Calculated properties

With rev-vdW-DF2, we obtain for the (001) surface plane of KSbSe2 (space group P2/c) (12.5-Å-thick slab) a valence band maximum below the vacuum level of 4.96 eV.

Calculations on the (010) surface of GaAl4As5 (space group Cm) (4.0 Å film) with optB88-vdW yield a valence band maximum below the vacuum level of 5.79 eV.

Calculations on the (100) surface plane of LaScAl2O6 (space group Imm2) (10.6-Å-thick slab) with HSE06 hybrid DFT (remark: doubtful: the cells may differ in a second way, such as a distortion that only some of them made, so their differences needn't come from the stated change) yield a valence band maximum below the vacuum level of 6.63 eV.

Calculations on a two-dimensional crystal of GST124 (space group R3m) (1L) with DFT-LDA (remark: doubtful) yield a valence band maximum below the vacuum level of 5.34 eV.